Al(dmap) adsorbed on Cu(111), dmap: 1-dimethylamino-2-propoxide; rev-vdW-DF2; nearest-neighbour Al_ads–Cu_surf distance: 2.44 Å; longest carbon-carbon bond length in the adsorbate: 1.53 Å; Al-O bond length of the adsorbed species: 1.75 Å; C-O bond length of the adsorbed species: 1.41 Å; Al-N bond length of the adsorbed species: 2.12 Å; largest C-N bond length inside the adsorbate: 1.49 Å